Cu6S8Se4Sn3Zn3 (Cm), Cu interstitial (Cu_i) | the study of a defect (r2SCAN, against HSE06's band edges) | ΔEf of the defect at midgap under optimal growth conditions for its formation: 1.07 eV | interstitial E_f at EF = Eg/2 (elemental chemical potential): 1.07 eV
Ag2AlBS4 (I-4), Pd at an interstitial site (Pd_i) | the study of a defect (r2SCAN, against HSE06's band edges) | ΔEf of the defect at midgap under optimal growth conditions for its formation: 1.83 eV | interstitial E_f at EF = Eg/2 (elemental chemical potential): 1.37 eV